C32H30O8S2 in P-1, #2 was studied in LDA, where its calculated E_gap equals 0.69 eV.

Within HSE06, SrPbSn2O6 in I-42m, #121 is found to have a calculated E_gap of 2.97 eV.

Pb2SiC in R3m was studied in WC, where its calculated E_gap equals 0.00 eV.

Ag7Ga3 in C2/m, #12 was studied in PBEsol, where its calculated E_gap equals 0.00 eV.